Al1 Cu1 S1 Te1 (Cc, monoclinic); rSCAN (remark: doubtful: it includes the strain energy of another functional's geometry); formation energy from the elements: -0.67 eV atom⁻¹
Cd3 Hg2 Se5 (I-4m2, tetragonal); Stillinger-Weber (force field); lowest optical phonon frequency at Γ (imaginary shown as negative): 43.77 cm^-1
Hf2 Mo1 Ni2 V1 Zr2 (I4mm, tetragonal); r2SCAN+rVV10; electronic density of states near the Fermi level (within about 0.4 eV): 0.822 states/eV per atom; spin polarization near the Fermi level: -12.83 %; largest atomic spin magnetic moment: 2.143 μ_B
N4 Nb1 Ti1 W2 (Amm2, orthorhombic); HSE06; calculated VBM–CBM gap: 0.00 eV
Hf2 Mn1 Pt4 V1 (Cmmm, orthorhombic); r²SCAN; magnetic moment per atom: 0.84 μB per atom
Mn1 Te4 Zn3 (P-42m, tetragonal), +1.6% biaxial strain in the (110) plane, other dimensions held; PBEsol; maximum zone-centre vibrational frequency of the computational cell: 202.9 cm^-1; largest atomic spin magnetic moment: 4.250 μ_B; strain energy Es: 4.864 meV/atom; average in-plane stress (tensile positive): 1.665 GPa
Al1 Ga2 In2 P5 (I-4m2, tetragonal); PBEsol; lowest optical phonon frequency at Γ (imaginary shown as negative): 57.54 cm^-1; orientationally averaged electronic relative permittivity εr,∞: 10.38; lattice thermal conductivity at 300 K, averaged over x, y and z: 32.46 W/(m·K); lattice contribution to the thermal conductivity normal to the c axis at 300 K: 38.03 W/(m·K); orientation-averaged phonon thermal conductivity at 300 K for isotopically pure material: 32.94 W/(m·K); directionally averaged long-wavelength refractive index: 3.222
ScTaO4 (P21/c); r²SCAN; average electron effective mass: 0.68 m₀
Ge5 La4 Pt2 Si1 (Fmm2, orthorhombic); PBEsol; electronic density of states near the Fermi level (within about 0.4 eV): 0.475 states/eV per atom; modulus of rigidity (Hill average): 51.72 GPa; aggregate Young's modulus Y (VRH): 130.6 GPa; maximum zone-centre vibrational frequency of the computational cell: 355.8 cm^-1; energy relative to the composition-weighted average of La2PtGe3 and La2PtSi3 in their Pmm2 forms: 0.785 meV/atom; ν (Hill average): 0.263
RuPb2 (I4/mcm), at 4.5 GPa; HSE06; calculated VBM–CBM gap: 0.00 eV
Br4 Cd1 I2 In1 Tl1 (C2, monoclinic); PBEsol (remark: without LO-TO splitting); maximum zone-center phonon frequency (no LO-TO splitting): 170 cm^-1
Ca1 Cd1 F4 (I41/amd, tetragonal); r²SCAN; cell volume per atom: 13.2 Å³ per atom